DFT (r2SCAN) run on amorphous InGaZnO4 (cooled at 270 K/ps), O atom (bonded to 2 In, 1 Ga and 1 Zn; 2.75 Å from the defect) at interstitial H (charge -1; as H on metal; nearest metals Zn at 1.6 Å, Ga at 2.4 Å, Ga at 2.6 Å, Zn at 3.3 Å and Zn at 3.4 Å) (remark: such values missed their lab check; a learned potential made the glass; usually not the lowest form at this charge; includes a lasting rearrangement of the glass) finished: oxygen-17 quadrupolar coupling C_Q = -1.35 MHz, quadrupolar asymmetry parameter η_Q = 0.21